DFT results

Task: estimate the r2SCAN result for Cr$_3$SiTa$_2$ (P6$_3$/mmc).
Answer: reflectance (λ = 450 nm) 59 %, reflectance (λ = 550 nm) 60 %, reflectance (λ = 633 nm) 61 % and reflectance (λ = 650 nm) 61 %